First-principles data

r2SCAN+rVV10 run on clean Ru(0001) surface, reaction [C2H5O]* + Ru(chd)(CO)3 → [C2H5O]Ru(chd)(CO)2* + CO (Ru(chd)(CO)3 = tricarbonyl(1,3-cyclohexadiene)ruthenium) at a full inhibitor layer of ethanol (bound by EtOH → C2H5O* + ½ H2; 5.7 per nm²), simulation cell cross-section 1.57 nm² finished: Ru–O distance of the forming or breaking bond in the activated complex = 2.20 Å, Ru–C distance of the forming or breaking bond in the activated complex = 2.50 Å
DD-PBE0 on HSE06 geometries run on monoclinic hafnia [P21/c], La-for-Hf substitution (La_Hf), charge +1, spin 1, about C1 symmetry, nucleus: Hf with 7 O at 2.02 to 2.45 Å, 2.05 Å from the atom with the most spin (remark: a lower, rearranged state exists; the isotropic part lacks core polarization) finished: ¹⁷⁷Hf isotropic hyperfine parameter a_iso = -11.0 MHz, dipolar ¹⁷⁷Hf hyperfine coupling constant T (A∥ = a_iso + 2T) = -0.49 MHz
rev-vdW-DF2 run on NHNH/Ni(111) finished: shortest N–Ni bond length between adsorbate and surface = 1.89 Å, intramolecular N–H bond length of the adsorbed species = 1.03 Å, adsorbate N–N bond length = 1.38 Å
transition-state theory on r2SCAN+rVV10 run on a-Al2O3, reaction Al-O + HF → Al-F + H-O of one molecule with one Al-O bond, single 1.85 Å bond picked for low TS energy, attacked Al 5-fold coordinated by O, leaving O 3-fold coordinated by Al with its other bonds at 92° and 145° to this one (remark: not checked against measurements; a learned potential made the glass; may be several orders of magnitude too high; the search is unsure in glasses with a metal; the attacked bond doesn't fully break; no tunnelling or back reaction) finished: base-10 logarithm of the unimolecular rate constant in s⁻¹ for reaction of the pre-reactive complex at 25 °C = 11.7, log10 per-bond rate (s⁻¹, equilibrated with 1 bar of gas, 25 °C) = 11.7
PBE0-D3(BJ)//ωB97X-D3(BJ) run on gaseous IrCp(NH3), name: ammine(cyclopentadienyl)iridium (remark: the singlet is spin-contaminated, so the true gap is probably about twice this) finished: ΔE_elec(singlet − triplet) = 0.27 eV
RPBE//rev-vdW-DF2 run on elementary step CH3F* + * → CH3* + F* on C54-TiSi2(111) with Si termination (remark: not checked against measurements) finished: reaction energy for separately adsorbed reactants and products = -1.61 eV
DFT (r2SCAN) run on zirconium mononitride (ZrN) [Fm-3m], W-for-Zr substitution (W_Zr) finished: net Bader charge of tungsten = 1.36 e, magnetic moment on the W atom = 0.0 μ_B, trace of the relaxation volume tensor = -4.4 Å^3, nearest W–N separation = 2.28 Å
ωB97X-D3(BJ) run on gaseous RhCp(C2H4)2, name: (cyclopentadienyl)bis(ethylene)rhodium finished: Rh partial atomic charge (Hirshfeld) = 0.37 e, Hirshfeld charge of the cyclopentadienyl ligand = -0.10 e, Hirshfeld charge on each ethylene ligand = -0.13 e
r2SCAN on HSE06 geometries run on 4H-silicon carbide [P63mc], H interstitial defect neighboring a Si-on-C antisite (H_i–Si_C), 4H polytype, charge 0, spin 1/2, on the hexagonal site of C, about Cs symmetry, nucleus: Si with 1 H at 1.84 Å, 3 C at 1.87 to 1.88 Å and 1 Si at 2.18 Å, 1.84 Å from the atom with the most spin (remark: this charge is never the stable one) finished: integrated spin magnetization in the atom's Voronoi volume = 0.099 electrons
ωB97M-V/SMD//B3LYP-D4 with no outer waters run on aqueous [Ce(OH)4(H2O)2], distorted octahedral, singlet finished: E_HOMO = -10.385 eV, ε_LUMO (orbital may be diffuse) = -0.335 eV, ΔG_solv (implicit solvent) = -211.7 kJ/mol, dipole moment = 13.01 D
harmonic transition-state theory on rev-vdW-DF2 run on reaction NiCp2* → Ni(cyclo[CCHCHCHCH])(Cp)* + H* on Ni/Si-terminated NiSi(111) precovered with 1.9 (Cp) per nm², cell cross-section 1.54 nm^2 (remark: this method missed its lab check on clean surfaces' barriers; may be too fast, as any rise to the separated fragments isn't counted) finished: log10 k_fwd (s⁻¹) at 200 °C = 4.2, log10 k_fwd (s⁻¹) at 300 °C = 5.9, log10 k_fwd (s⁻¹) at 400 °C = 7.1
DFT (r2SCAN) run on amorphous Ga2O3, O atom (bonded to 2 Ga; 2.69 Å from the defect) at interstitial H (charge -1; as a hydroxyl; nearest metals Ga at 2.4 Å, Ga at 2.5 Å, Ga at 2.5 Å, Ga at 2.6 Å and Ga at 2.9 Å) (remark: such values missed their lab check; a learned potential made the glass; metals trap two of the electrons, and in HSE06 such forms are almost never as stable as charge +1) finished: oxygen-17 quadrupolar coupling C_Q = 5.14 MHz, η (EFG) = 0.38
RPBE on r2SCAN geometries run on Al3Sc [Pm-3m], Mg on Al's site (remark: not checked against measurements) finished: E_sol(Mg), μ_Mg = E_bulk(Mg), μ_Al = E_bulk(Al) = 0.45 eV
DFT (r2SCAN) run on Zr adatom on CrB-structured ZrAl(001) with mixed Al–Zr termination, bulk-terminated surface (remark: not checked against measurements; its lowest form is Zr on Al's site plus Al adatom; a lower path may exist; may include the magnetism of the slab's underside; uses lower magnetic states in which it wasn't relaxed; this ideal face wouldn't be stable in equilibrium) finished: ν0 across [100] from the Vineyard formula = 63 THz, ν_imag at the saddle point (magnitude), across [100] = 1.8 THz
rev-vdW-DF2//r2SCAN+rVV10 run on α-cristobalite SiO2(101) with 4.9 single silanols per nm², reaction O-Zr(NMe2)3* + H → O-Zr(NMe2)2* + HNMe2 (ligand's removal by a hydrogen atom; following O-H* + Zr(NMe2)4 → O-Zr(NMe2)3* + HNMe2; the grafted Zr is bonded to one O and one OH of the surface), 1.63 nm² cell (remark: not checked against measurements; an electron probably moves on adsorption; the surface has already gained unpaired spins) finished: adsorption energy of the reactant before it reacts (negative values mean binding) = -0.76 eV
DFT (r2SCAN) run on amorphous 2:1:1 indium-gallium-zinc oxide, O atom (bonded to 3 In and 1 Zn at 2.03 to 2.27 Å), sample 6, generated by quenching, no defect introduced (remark: such values missed their lab check; a learned potential made the glass) finished: oxygen-17 quadrupolar coupling C_Q = -3.41 MHz, η (EFG) = 0.51
rev-vdW-DF2 run on an adlayer of atomic I on Pt(111), 1.29 nm² cell finished: adlayer formation energy per adsorbate at 5.4/nm², with gas-phase I2 as the reference state = -1.52 eV, adlayer formation energy per adsorbate at 6.2/nm², with gas-phase I2 as the reference state = -1.42 eV, adlayer formation energy per adsorbate at 7.0/nm², with gas-phase I2 as the reference state = -1.36 eV
HSE06 ΔSCF on r2SCAN geometries run on IGZO (InGaZnO4) [P2/m], Li-for-Zn substitution (Li_Zn), Ga and Zn ordered in rows, charge -1, atom: O with 2 Ga at 1.87 Å, 1 Li at 2.02 Å and 1 Zn at 2.25 Å, 2.0 Å from the defect (remark: such values missed their lab check) finished: ΔEB(O 1s) relative to the same site in the perfect lattice = -0.78 eV, ΔEB(O 1s) relative to the perfect-crystal O site average = -0.51 eV
scalar-relativistic r2SCAN run on single gas-phase pair of neutral Rb and Y atoms, lowest-energy spin-unrestricted solution found finished: N↑ − N↓ at 2 Å separation = 2, N↑ − N↓ at 2.2 Å separation = 2, N↑ − N↓ at 2.4 Å separation = 2, N↑ − N↓ at 2.6 Å separation = 2, N↑ − N↓ at 2.8 Å separation = 2, N↑ − N↓ at 3 Å separation = 2
HSE06-D3(BJ)//r2SCAN+rVV10 run on Cu2O(100) with 5.6 bridging OH/nm² (model of native copper oxide), reaction O-H* + Mo(NMe2)4 → O-Mo(NMe2)3* + HNMe2 (Mo(NMe2)4 = tetrakis(dimethylamido)molybdenum), simulation cell cross-section 1.43 nm² (remark: r2SCAN+rVV10 missed its lab check on barriers) finished: activation energy from the adsorbed state = 0.53 eV, transition-state energy relative to the separated reactants = -0.72 eV
r2SCAN+rVV10 run on AlMe2Cl adsorbed on bare θ-TaN(0001), ending in Ta, non-dissociative adsorption, θ = 1.12 nm⁻² (remark: this method missed its lab check; the surface is metastable, as it has a lower form; at best metastable, as a reacted form is lower in r2SCAN+rVV10) finished: binding energy relative to ½ (Me2AlCl)2 in the gas phase (negative = more stable than the free molecule) = -1.93 eV
harmonic transition-state theory on rev-vdW-DF2 run on elementary step SiHCl3* + * → SiCl3* + H* on NbSi2(10-12) with Si termination (remark: this method missed its lab check on barriers; the saddle is mainly another motion than the bond's breaking) finished: log10 k_fwd (s⁻¹) at 200 °C = 10.8, log10 k_fwd (s⁻¹) at 300 °C = 11.0, log10 k_fwd (s⁻¹) at 400 °C = 11.1, common logarithm of the rate constant of the back reaction in s⁻¹ per site, at 300 °C and unit coverages = 3.0, log10 of the reactive uptake coefficient per gas-surface collision at T = 300 °C = -1.9
LAK on r2SCAN geometries run on amorphous ternary oxide containing indium and gallium in a mole ratio of 2 to 1, O atom (bonded to 3 In and 1 Ga at 1.92 to 2.25 Å), sample 2, generated by quenching, no defect introduced (remark: such values missed their lab check; a learned potential made the glass) finished: oxygen-17 quadrupolar coupling C_Q = -2.91 MHz
transition-state theory on optB88-vdW//r2SCAN+rVV10 (no better than guessing on published processes) run on pristine TiN(100) compared to amorphous Si3N4 bearing NH2 (4.3 nm⁻²) and NH (4.3 nm⁻²), initial uptake of bis(ethylcyclopentadienyl)ruthenium after the inhibitor benzotriazole (100 Pa; a layer with a one-molecule gap in each cell wherever it stays), precursor partial pressure 10 Pa (remark: r2SCAN+rVV10 missed its lab check on sticking probabilities; first steps on ideal surfaces, not a film's selectivity; one patch of a glass that a learned potential made; the limits are for a further step that takes 1 s or no time; the slab has a lower form; this approach missed its lab check on selectivity; uptake on TiN(100) may be too low) finished: lower limit of log10 of the uptake rate on TiN(100) over that on Si3N4 at 150 °C = -37.8, upper limit of the base-10 logarithm of the uptake rate on TiN(100) relative to Si3N4 at 150 °C = -15.0